First-principles data

According to MS0, Ba2Te2SeS [P1] (+2.4% biaxial strain in the (001) plane, other dimensions held) has a strain energy E<sub>s</sub> of 9.056 meV per atom and an average of the two in-plane principal stresses (tension taken as positive) of 1.553 GPa.
At the PET-MAD-S 1.6 (machine-learned potential) level, Au2 Si2 Y1 [I4/mmm] (sheared by +4.5% between the [110] and [001] axes) shows a strain energy E<sub>s</sub> of 4.282 meV per atom and a τ<sub>shear</sub> of 1.737 GPa.
According to PBEsol, Al1 Nb1 O4 [Cmmm] (+2% (100) biaxial strain) has a strain energy E<sub>s</sub> of 14.09 meV per atom and an average of the two in-plane principal stresses (tension taken as positive) of 10.61 GPa.
At the Stillinger-Weber (force field) level, Hg4 S1 Se1 Te2 [I-42m] (+1.2% [110] uniaxial strain) shows a strain energy E<sub>s</sub> of 0.595 meV per atom and a uniaxial stress σ (positive in tension) of 0.542 GPa.
According to r2SCAN, Al2 As1 Ga1 P2 [P3m1] (-1% [11-20] uniaxial strain) has a strain energy E<sub>s</sub> of 0.920 meV per atom and a uniaxial stress σ (positive in tension) of -1.359 GPa.
According to HSE06, Pb1 Si1 Sn2 [I-42d] (-2% [110] uniaxial strain) has a strain energy E<sub>s</sub> of 3.097 meV per atom and a uniaxial stress σ (positive in tension) of -1.550 GPa.
At the r2SCAN level, monoclinic AgCNS (sheared by +3% between the [010] and [100] axes) (remark: doubtful: it relaxed to a cell whose proportions differ from the given one's by over 8%) shows a strain energy E<sub>s</sub> of 0.764 meV per atom and a τ<sub>shear</sub> of 0.450 GPa.
According to r2SCAN+D3(BJ)-ATM, chalcopyrite MgGeP<sub>2</sub> (-2% (100) biaxial strain) has a strain energy E<sub>s</sub> of 5.971 meV per atom and an average of the two in-plane principal stresses (tension taken as positive) of -2.239 GPa.
According to PBEsol, As2 Ga3 In2 P3 [R3m] (+0.5% (11-20) biaxial strain) has a strain energy E<sub>s</sub> of 0.527 meV per atom and an average of the two in-plane principal stresses (tension taken as positive) of 0.722 GPa.
According to PBEsol, ordered Mg<sub>0.5</sub>Zn<sub>0.5</sub>Te [R3m] (-0.75% (0001) biaxial strain) has a strain energy E<sub>s</sub> of 1.056 meV per atom and an average of the two in-plane principal stresses (tension taken as positive) of -0.598 GPa.
At the PET-OMAD-S (machine-learned potential) level, B1 C4 Cu1 N4 [P-43m] (+1.2% (111) biaxial strain) shows a strain energy E<sub>s</sub> of 0.336 meV per atom and an average of the two in-plane principal stresses (tension taken as positive) of 0.529 GPa.
At the rigid-ion Morse (force field) level, Li1 O6 Sc1 Sn2 [R3] (-2.4% [0001] uniaxial strain) shows a strain energy E<sub>s</sub> of 4.351 meV per atom and a uniaxial stress σ (positive in tension) of -4.992 GPa.
According to MACE-MPA-0 (machine-learned potential), beta-Ge<sub>3</sub>N<sub>4</sub> (sheared by +1.2% between the [1-100] and [11-20] axes) has a strain energy E<sub>s</sub> of 0.260 meV per atom and a τ<sub>shear</sub> of 0.557 GPa.
According to PET-OMat-S (machine-learned potential), ordered ZnS<sub>0.6</sub>Te<sub>0.4</sub> [C2] (+1.5% [010] uniaxial strain) has a strain energy E<sub>s</sub> of 0.820 meV per atom and a uniaxial stress σ (positive in tension) of 0.744 GPa.
At the r2SCAN+rVV10 level, K2HgSnSe4 [I-42m] (+1.5% biaxial strain in the (001) plane) shows a strain energy E<sub>s</sub> of 1.952 meV per atom and an average of the two in-plane principal stresses (tension taken as positive) of 0.766 GPa.
At the PET-MAD-S 1.6 (machine-learned potential) level, CaMg2H6 [P4/mmm] (+0.8% biaxial strain in the (110) plane) shows a strain energy E<sub>s</sub> of 0.497 meV per atom and an average of the two in-plane principal stresses (tension taken as positive) of 0.834 GPa.